Q: What does r²SCAN+rVV10 give for the short-circuited IrO$_2$(101)/wz-GaN(0001)/IrO$_2$(101) heterostructure with each electrode terminated by its O plane (8 cation planes thick, rutile IrO2 strained to fit the film, single domain, at the interface that the polarization points toward) (remark: not checked against measurements; the electrode is strained by up to 5.6%; an interface reacted)?
A: The interfacial Ga–O contact density (Ga in the film, O in the electrode) is 7.1 per nm², the shortest Ga(film)–O(electrode) distance is 1.91 Å, the interatomic distance averaged over Ga(film)···O(electrode) contacts is 1.99 Å, the interfacial Ga–Ir contact density (Ga in the film, Ir in the electrode) is 8.6 per nm², the shortest Ga(film)–Ir(electrode) distance is 2.48 Å and the interatomic distance averaged over Ga(film)···Ir(electrode) contacts is 2.73 Å.